Formula	Case	Theory	Remark	D_0 [eV]
the gas-phase dissociation CF3OH → CF3 + OH	parent molecule: trifluoromethanol	ωB97M-V//ωB97X-D3(BJ)	not checked against measurements	4.91
the gas-phase dissociation MoCl4(NMe2) → MoCl3(NMe2) + Cl	-	ωB97M-V//ωB97X-D3(BJ)	not checked against measurements	2.17
the gas-phase dissociation LiMe → Li + CH3	-	B2GP-PLYP-D3(BJ)//ωB97X-D3(BJ)	not checked against measurements	1.92
gas-phase dissociation GeMe3I → GeMe3 + I	-	CCSD(T)//ωB97X-D3(BJ)	not checked against measurements	3.16